{"formula": "InGaZnO4 (amorphous, quench rate = 270 K/ps)", "case": "O atom (neighbours Ga at 1.87 Å (which has 4 O), Zn at 1.94 Å (3 O), In at 2.11 Å (4 O); 2.48 Å from the defect) at an O vacancy holding one H (charge 0; as H on metal; the missing O was bonded to 2 In and 2 Zn; nearest metals Zn at 1.7 Å, Zn at 1.7 Å, In at 2.7 Å, Ga at 3.0 Å and In at 3.2 Å)", "xc": "DFT-r2SCAN", "remark": "a learned potential made the glass; the structure isn't a minimum in HSE06; it may ionize in a larger cell; this form is never the stable one in HSE06", "local s spin magnetization inside the PAW sphere [electrons]": 0.006, "p contribution to the atom's net spin in its projector augmented-wave (PAW) sphere [electrons]": 0.063}
{"formula": "Cl–Si(100)(2×1) with one Si–Cl bond per dimer atom", "case": "surface Si atom (bonded to Cl and 2 Si, and to C of the adsorbate; 1.9 Å below the adsorbate-free surface's top heavy atom) beside reacted HCOOH (inserted into a surface Si-Si bond), adsorbed at an areal density of 0.85/nm²", "xc": "r2SCAN on r2SCAN+rVV10 geometries", "remark": "other products may be lower", "ground-state partial charge on Si from Bader analysis [e]": 1.24, "atoms-in-molecules (AIM) charge on Si with the core vacancy present and its charge counted [e]": 0.20}
{"formula": "single P dopant replacing a host atom 4.6 Å under the W(100) surface", "xc": "rev-vdW-DF2", "h_P above the clean-surface top atomic plane [Å]": -4.62, "off-centre displacement of the phosphorus atom [Å]": 0.02, "nearest-neighbor P–W distance [Å]": 2.68, "q_Bader(P) [e]": -0.78, "maximum displacement of the host atoms [Å]": 0.04}
{"formula": "missing O atom near the interface of amorphous HfO2 with amorphous InGa3Zn2O8", "case": "z = 1.0 Å into a-HfO2 (z = 0 at interface 1), bonding neighbors: 3 Hf", "xc": "HISS", "remark": "one site in one model; includes a wider rearrangement of the stack; a lower structure may be missing; the same calculation in HSE06 missed its lab check", "U_eff (q = +1) [eV]": -1.49}
{"formula": "NO adsorbate on γ-phase TiAl(110) with Al termination", "xc": "detailed balance with unit sticking on r2SCAN+rVV10//rev-vdW-DF2", "remark": "the same calculation in rev-vdW-DF2 missed its lab check on binding energies; the slab's lower magnetic state isn't used", "log10(k_des/s⁻¹) at 200 °C": -23.7, "log10(k_des/s⁻¹) at 300 °C": -16.5, "log10(k_des/s⁻¹) at 400 °C": -11.6}
{"formula": "bare NiAl(110)", "case": "C atom (bonded to 3 H and C; 3.7 Å above the adsorbate-free surface's top heavy atom) of intact adsorbed iPrOH, coverage 1.08 per nm²", "xc": "r2SCAN on r2SCAN+rVV10 geometries", "remark": "the hole is probably overscreened in this small cell", "atoms-in-molecules (AIM) charge on C with the core vacancy present and its charge counted [e]": -1.12, "screening electrons gained by the adsorbate with the core hole (Bader count, which overstates charge transfer)": 0.30}
{"formula": "In-Ga-Zn oxide (amorphous, 1:1:4 metal atomic ratio)", "case": "H atom (neighbours Zn at 1.69 Å (which has 3 O), Zn at 1.77 Å (3 O), In at 2.34 Å (4 O); nearest O at 2.73 and 2.75 Å) at an O vacancy holding one H (charge +1; as H on metal; the missing O was bonded to 1 In and 3 Zn; nearest metals Zn at 1.7 Å, Zn at 1.9 Å, In at 2.2 Å, Zn at 2.5 Å and Ga at 3.6 Å)", "xc": "HSE06 on r2SCAN geometries", "remark": "such values missed their lab check, which had only other elements; a learned potential made the glass", "quadrupolar coupling C_Q(²H) [MHz]": -0.042, "η_Q": 0.87}
{"formula": "a-GaZnO (Ga:Zn = 1:1)", "case": "Ga atom (neighbours O at 1.82, 1.83, 1.88 and 1.91 Å; nearest metal Zn at 3.03 Å; 4.11 Å from the defect) at an O vacancy holding one H (charge 0; as H on metal; the missing O was bonded to 1 Ga and 3 Zn; nearest metals Zn at 2.0 Å, Zn at 2.0 Å, Ga at 2.0 Å, Zn at 2.1 Å and Zn at 3.6 Å)", "xc": "HSE06 on r2SCAN geometries", "remark": "a learned potential made the glass; this form is never the stable one in HSE06", "local s spin magnetization inside the PAW sphere [electrons]": 0.003, "p contribution to the atom's net spin in its projector augmented-wave (PAW) sphere [electrons]": 0.005, "d-orbital spin population in the atom's PAW sphere [electrons]": 0.002}
{"formula": "As2Se3", "sg": "No. 12", "case": "interstitial sodium (Na_i), under the most favourable growth conditions for the dopant, Δμ_Na = -2.15 eV relative to the elemental phase", "xc": "r2SCAN+rVV10 with HSE06 band edges", "remark": "a lower state may be missing; not checked against measurements", "defect formation energy at the valence band maximum (q = +1) [eV]": 0.16, "formation energy with the Fermi level at midgap [eV]": 0.69}
{"formula": "Sn at the Σ5 (310)[001] symmetric tilt grain boundary in fcc Au", "case": "most stable site, one solute atom per 0.54 nm²", "xc": "DFT-r2SCAN", "shortest Sn-Au distance from the solute [Å]": 2.85, "Bader charge of solute Sn [e]": 0.90, "Voronoi volume of the Sn solute [Å^3]": 20.9}
{"formula": "amorphous SiOCN with 11% H (modelled as Si40O40N18C10H14)", "case": "reaction Si-O + NH3 → Si-NH2 + H-O of one molecule with one Si-O bond, at one 1.63 Å bond picked as typical, with the attacked Si bonded to 1 O, 2 N and 1 C, and the leaving O to 2 Si at an angle of 114° to the bond, in the product", "xc": "r2SCAN+rVV10", "remark": "the glass is a bond-switching model", "Si–O distance (attacked atom to leaving atom) [Å]": 2.96, "distance between the attacked Si and the N of the molecule [Å]": 1.71, "separation of the migrating hydrogen from the molecule-derived nitrogen [Å]": 2.37, "internuclear distance r from the migrating H to the leaving-group O [Å]": 0.98}
{"formula": "gaseous InH(NMe2)2⁻", "case": "doublet, anion of: bis(dimethylamido)hydridoindium", "xc": "ωB97X-D3(BJ)", "lowest Hirshfeld spin population (N_α − N_β) of one dimethylamido ligand": 0.08, "max Hirshfeld ρ_spin (one NMe2 ligand)": 0.11}
{"formula": "AlRu", "sg": "No. 221", "case": "self-supporting film (orientation (110), thickness 2.95 nm), 14 atomic planes, ordered array of 7.9 N adatoms per nm² on the upper surface", "xc": "RPBE on rescaled r2SCAN geometries", "remark": "functionals differ widely on its moments", "highest atom-resolved magnetic moment [μ_B]": 0.00}
{"formula": "In-Ga-Zn oxide (amorphous, 2:1:3 metal atomic ratio)", "case": "O atom (bonded to 1 In, 1 Ga and 2 Zn; 3.70 Å from the defect) at interstitial H (charge -1; as H on metal; nearest metals Zn at 1.7 Å, In at 2.0 Å, Zn at 3.0 Å, In at 3.0 Å and Zn at 3.5 Å)", "xc": "DFT-r2SCAN", "remark": "not checked against measurements; a learned potential made the glass; usually not the lowest form at this charge; without the cell's charged background, about 0.2 eV higher per unit of positive charge; with the core hole its sign may differ", "initial-state O 1s binding energy relative to the average for oxygen in the defect-free film [eV]": 0.56, "change in the atom's initial-state O 1s binding energy on introducing the defect [eV]": -0.07}
{"formula": "CH3CH* + O* -> CH2CH* + OH* on Cu (111)", "xc": "rev-vdW-DF2", "r(C···H) of the scissile bond in the transition structure [Å]": 1.29, "H-O bond length in the transition state (forming bond) [Å]": 1.38, "ν_imag of the transition state (magnitude, slab frozen) [1/cm]": 1214, "net charge on the adsorbate at the saddle point (Bader partitioning) [e]": -1.05, "ΔZPE‡ (forward) [eV]": -0.12}
{"formula": "zinc blende AlP", "sg": "No. 216", "case": "interstitial nitrogen (N_i)", "xc": "DFT-r2SCAN", "remark": "the spin is unsure; a lower state may be missing", "no. of unpaired electrons for defect charge +2": 1, "no. of unpaired electrons for defect charge 0": 1, "no. of unpaired electrons for defect charge -1": 0.0, "on-site magnetic moment of N in the +2 charge state, integrated over the PAW sphere [μ_B]": 0.27, "on-site magnetic moment of N in the 0 charge state, integrated over the PAW sphere [μ_B]": 0.10}